Simulation summary

1. Pt$_5$Fe$_4$Mn in P2/m: MACE-MPA-0 (machine-learned potential) (remark: not the ground state) shear modulus (Hill average) 75.29 GPa, Young's modulus (Hill average) 199.5 GPa
2. wurtzite CdTe in P63mc: PET-OMat-S (machine-learned potential) shear modulus (Hill average) 12.80 GPa, Young's modulus (Hill average) 33.93 GPa, elastic constant C11 50.99 GPa, elastic constant C12 26.73 GPa, elastic constant C13 19.30 GPa, elastic constant C33 57.93 GPa; vs measured: CdTe (F-43m): shear modulus 14.2 GPa, Young's modulus 36.5 GPa